[r²SCAN+rVV10] C24H26Cd2N4O10 (P-1, triclinic): average Bader volume of N = 14.2 Å³, average Bader volume of H = 5.4 Å³, average Bader volume of Cd = 15.7 Å³, average Bader volume of C = 8.6 Å³, average Bader volume of O = 16.8 Å³
[HSE06 hybrid DFT] RbCaMnCl5 (C2/c): computed direct gap Eg^dir = 5.67 eV